Ga2 In1 N6 Y3 (space group Amm2); WC; computed band gap 0.0 eV
Cu1 Pt5 (space group Amm2); DFT-HSE06; computed band gap 0.0 eV
Ga1 In6 Sr2 (space group P-3m1), on the lattice of Sr2In6Sn; DFT-HSE06; computed band gap 0.0 eV
C2 Ta1 Ti2 (space group P63/mmc); DFT (LDA); computed band gap 0.0 eV
AuCu4In (space group Cmmm); HLE17; computed band gap 0.0 eV
Ag4 Ge1 Hg2 Se4 Si1 Te4 (space group C2); DFT-r2SCAN; computed band gap 0.4 eV
MgHg4Zn2Te7 (space group Imm2); DFT-HSE06; computed band gap 0.8 eV
Sr2CaBi2 (space group Cmc21); B3LYP; computed band gap 1.3 eV
Cu4ZnHgSn2Se6Te2 (space group Cm), -3% uniaxial strain along [010]; DFT-HSE06; computed band gap 0.4 eV
O6 Sn2 V1 (space group P42/mnm), on the lattice of MoSn2O6; DFT-HSE06; computed band gap 3.0 eV
Cd1 Hg1 Te4 Zn2 (space group Amm2), Cm order with 46% unlike pairs; DFT-HSE06; computed band gap 1.3 eV
ordered MgSe0.125Te0.875 (space group Pmm2), +3% uniaxial strain along [010]; r2SCAN0; computed band gap 3.9 eV
NaPdAu3C6N6 (space group P312); OFR2; computed band gap 0.0 eV
Ba5 O14 Sr1 Ti4 (space group Amm2), at 3 GPa; DFT-PBEsol; computed band gap 1.9 eV
C5H10N2O6 (space group P21), at 2 GPa; M06-2X; computed band gap 9.6 eV
C8H10N2O6 (space group P1); M11; computed band gap 9.8 eV
chalcopyrite-type CuPN2, -2.4% uniaxial strain along [001], other dimensions held; DFT-HSE06; computed band gap 3.3 eV
1T-TaS2, +2% uniaxial strain along [11-20], other dimensions held; rev-vdW-DF2; computed band gap 0.0 eV
Mg6 O8 Sn1 (space group Fm-3m); DFT-HSE06; computed band gap 5.6 eV
As3 In4 N1 (space group P3m1), +1% uniaxial strain along [0001]; DFT-PBEsol; computed band gap 0.0 eV
Ba3Al2Ge2 (space group Immm); DFT-r2SCAN; computed band gap 0.0 eV
Cu1 Mn1 Rb1 Te2 (space group I-4m2), -1.2% uniaxial strain along [001]; DFT-r2SCAN; computed band gap 0.8 eV
Nb1 P2 (space group C2/m), +3% biaxial strain in the (001) plane; DFT-HSE06; computed band gap 0.0 eV
Co7 Ru1 (space group Pmmm); DFT-PBEsol; computed band gap 0.0 eV
Co6HfZrTiSi6 (space group Fmm2); DFT-HSE06; computed band gap 0.0 eV
PbMnC2O6 (space group R-3m); DFT-HSE06; computed band gap 3.0 eV
Br6 Ru1 Ti1 (space group P-31m), +1% biaxial strain in the (0001) plane; DFT-HSE06; computed band gap 1.4 eV
Zn6S3SeTe2 (space group Cm); PBE0; computed band gap 2.3 eV
Ru1 Ta4 (space group I4/m); HISS+SOC; computed band gap 0.0 eV
C7H8Cl2O4 (space group C2), at 2 GPa; HSE06+D3; computed band gap 5.2 eV
Cr3 Mo3 Si2 (space group R-3), +2% uniaxial strain along [1-100]; DFT-PBEsol; computed band gap 0.0 eV
Ag2 V3 (space group I4/mmm), on the lattice of Ti3Ag2; DFT-HSE06; computed band gap 0.0 eV